Computed values

formula & symmetry & case & theory & remark & binding energy to the dislocation (positive if they attract, Fermi level 0.14 eV above the valence band) [eV] & binding energy to the dislocation (positive if they attract, Fermi level 0.73 eV above the valence band) [eV] \\
\hline
elemental silicon & Fd-3m, no. 227 & tungsten replacing silicon at the Shockley partial of 30° character, Burgers vector 1/6⟨112⟩, line along ⟨110⟩, glide plane (111), core structure: glide set, with its core atoms paired along the line, one defect per 15.4 Å of line & r2SCAN & this method missed its lab check & 0.63 & 0.66 \\